We ran ωB97X-D3(BJ) on the metathesis reaction Ti(CH3)3F + Al(CH3)3 → Ti(CH3)4 + Al(CH3)2F in the gas phase and found that its Ti-F distance (reacting bond in the first reactant) is 1.77 Å, its Ti-F Mayer bond order (reacting bond in the first reactant) is 0.94, its Hirshfeld charge on the Ti in the first reactant is 0.61 e, its Al-C distance (reacting bond in the second reactant) is 1.96 Å, its Al-C Mayer bond order (reacting bond in the second reactant) is 1.05 and its Hirshfeld charge on the Al in the second reactant is 0.59 e.